DFT results

## a shorted capacitor of tetragonal (P4mm) PbZr0.5Ti0.5O3 (001) between SrO-ended SrIrO3(001) electrodes, 17 cation planes thick, ending in (Zr,Ti)O2, ordered alloy, cubic perovskite SrIrO3 strained to fit the film, abrupt single-domain model
LDA on r2SCAN+rVV10 geometries results
remark: not checked against measurements; sensitive to spin; a band edge is near the Fermi level in r2SCAN+rVV10, so carriers may spill into the film
through-thickness electric field in the film (positive along P, negative against it): -5.7 MV/cm

## FE Hf0.5Zr0.5O2(111) (Pca2_1) between (111)-oriented chromium plates with no voltage across them, 6 cation planes thick, ordered alloy, bcc Cr strained to fit the film, abrupt single-domain model, polarization counted from cubic fluorite
RPBE on r2SCAN+rVV10 geometries results
remark: not checked against measurements; the electrode is strained by up to 6.0%; sensitive to spin
through-thickness electric field in the film (positive along P, negative against it): 2.6 MV/cm